HSE06 (relaxed in HSE06) run on O-vacancy defect in a-In-Ga-Zn-O of metal composition In:Ga:Zn = 1:3:6 (atomic), 154-atom supercell, sample 5, E_F at the CBM, referenced to ½O2 (remark: a learned potential made the glass; not checked against measurements) finished: defect formation energy at the lowest-energy site, q = +2 = 2.60 eV, defect formation energy at the lowest-energy site, q = 0 = 2.50 eV